Calculated properties

With r2SCAN, we obtain for Ti2MgO2 (R-3m) a net magnetic moment μ of 0.0 μB/atom.
With HSE06, we obtain for RbBF4 (I4_1/amd) a computed bandgap energy of 10.4 eV.
Calculations on RhKO2 (R-3m) with r2SCAN, averaged at 300 K yield an average effective mass of holes of 8.02 m₀.
When ZnO (P63mc) is measured, the band gap is 3.2 eV (bulk). With HSE06, we obtain for ZnO a computed smallest direct gap of 2.56 eV.
Calculations on Sc6PtCl10 (P-1) with an independent-particle absorption spectrum (r2SCAN+rVV10, shifted to HSE06's gap) yield a birefringence Δn at 589 nm of 0.841, a n(589 nm) of 2.27 and a computed energy of the absorption threshold above the fundamental gap of 0.16 eV.
With r2SCAN, we obtain for LiRbO (Cmce) a net magnetic moment μ of 0.0 μB/atom.
With PBEsol, we obtain for AuZr2Hf (P4_2/mmc) a line resistivity at 8 nm linewidth and 300 K (square cross-section) of 59.1 uOhm cm.
With HSE06, we obtain for Zn3HgTe4 (P-43m) a computed bandgap energy of 1.6 eV.
With r2SCAN, we obtain for Al2IrTa (Fm-3m) a maximum local moment m_max of 1.20 Bohr magnetons, a magnetic polarization J of 0.45 T, an absolute value of the spin polarization at EF of 73 % and an energy of the lowest non-ferromagnetic order relative to the ferromagnetic state of 124 meV per magnetic atom.
With r2SCAN, we obtain for ScAg2LuO4 (P2/m) a net magnetic moment μ of 0.0 μB/atom.
Calculations on KHCO3 (P21/c) with HSE06 yield a computed bandgap energy of 7.2 eV.
With r2SCAN, we obtain for Cs2KAl3F12 (R-3m) (remark: without LO-TO splitting) a highest-frequency Γ mode without LO–TO splitting of 700 1/cm.